DFT results

Bi2O2S in P-3m1, +1% biaxial strain in the (0001) plane; r²SCAN; strain energy per atom 1.496 meV per atom; average of the two in-plane principal stresses (tension taken as positive) 1.435 GPa
BeSe in P42/mnm, -2% uniaxial strain along [001]; r²SCAN; strain energy per atom 3.354 meV per atom; axial stress under uniaxial loading (tensile positive) -2.972 GPa
SiGe in P-6m2, -0.5% biaxial strain in the (0001) plane; OFR2; strain energy per atom 1.177 meV per atom; average of the two in-plane principal stresses (tension taken as positive) -1.117 GPa
MgB2SeS3 in Cm, +0.75% biaxial strain in the (100) plane; PBEsol; strain energy per atom 0.678 meV per atom; average of the two in-plane principal stresses (tension taken as positive) 0.823 GPa